Computed values

CaTi$_5$O$_{11}$ in Pnma, #62 by r2SCAN meta-GGA → average Bader volume per Ca atom 12.2 Å³, average Bader volume per Ti atom 7.0 Å³, average Bader volume per O atom 14.0 Å³
Sr8CaCu4Re3O24 in Pm-3m by r2SCAN+U → average Bader volume per Sr atom 16.5 Å³, average Bader volume per Ca atom 9.9 Å³, average Bader volume per Cu atom 8.3 Å³, average Bader volume per Re atom 8.3 Å³, average Bader volume per O atom 12.9 Å³
inverse perovskite Ca$_3$PbO by r2SCAN meta-GGA → average Bader volume per Ca atom 14.5 Å³, average Bader volume per Pb atom 53.3 Å³, average Bader volume per O atom 16.4 Å³
Sr$_2$AuPaS$_5$ in Cmc2$_1$, #36 by r2SCAN+rVV10 → average Bader volume per Sr atom 18.9 Å³, average Bader volume per Au atom 23.2 Å³, average Bader volume per Pa atom 18.6 Å³, average Bader volume per S atom 27.3 Å³
Ag$_3$Te$_2$Cl$_2$ in C2/m, #12 by r2SCAN+rVV10 → average Bader volume per Ag atom 20.0 Å³, average Bader volume per Te atom 32.3 Å³, average Bader volume per Cl atom 24.2 Å³
K3YPu2Te6 in C2/m by r2SCAN+rVV10 → average Bader volume per K atom 22.3 Å³, average Bader volume per Y atom 16.7 Å³, average Bader volume per Pu atom 23.5 Å³, average Bader volume per Te atom 50.3 Å³
Ba$_3$Ni$_2$Zn in Pnma, #62 by r2SCAN meta-GGA → average Bader volume per Ba atom 33.2 Å³, average Bader volume per Ni atom 31.4 Å³, average Bader volume per Zn atom 23.0 Å³
MnPd$_3$Cu$_2$ in P$\bar{3}$m1, #164 by r2SCAN meta-GGA → average Bader volume per Mn atom 10.5 Å³, average Bader volume per Pd atom 16.5 Å³, average Bader volume per Cu atom 11.3 Å³